Q: What does TASK give for a single oxygen vacancy flanked by 2 N that substitute for 2 O, near the interface of amorphous HfO$_2$ on amorphous InGaZn$_4$O$_7$ (in the amorphous HfO$_2$, 0.2 Å away from interface 1) (remark: one site in one model; the glass itself may hold the carrier; the defect moves or rebonds away from this site; the same calculation in HSE06 missed its lab check)?
A: The transition level above valence band of amorphous InGaZn4O7 (+4/+1) is 1.46 eV and the transition level above valence band of amorphous InGaZn4O7 (+1/0) is 1.70 eV.

Q: What does TASK give for near-interface oxygen vacancy in a-Al$_2$O$_3$/a-InGaZn$_4$O$_7$ (layer: amorphous InGaZn$_4$O$_7$, distance from interface 2: 3.8 Å, bonded atoms: 1 Ga + 1 In + 1 Zn) (remark: one site in one model; a metastable level in HSE06; the glass itself may hold the carrier; the same calculation in HSE06 missed its lab check)?
A: The transition level above valence band of amorphous InGaZn4O7 (+1/0) is 0.70 eV.